Simulation summary

At the optB88-vdW//rev-vdW-DF2 level, the reaction Ti(CH3)2(Cp)* → Ti(CH3)2* + (Cp)* on Si-terminated C49-TiSi2(021) (axes a < c < b) (remark: the same calculation in rev-vdW-DF2 missed its lab check) shows an Ea from the adsorbed reactant of 1.63 eV.

At the RPBE level, non-defect Al-O bond near the interface of a-Al2O3 covered by a-ZrO2 (1.0 Å into the amorphous Al2O3 from interface 1, total charge 0, reaction: Al-O + H2 → Al-H + H-O) (remark: one path at one site in one model; not checked against measurements) shows an energy of the reaction-path starting point relative to the neutral site and H2 at infinite separation of 2.04 eV, an energy at the top of the minimum-energy path relative to the unreacted neutral site and isolated H2 of 2.52 eV and a FS energy referenced to the separated reactants, neutral site and gas-phase H2 of 2.21 eV.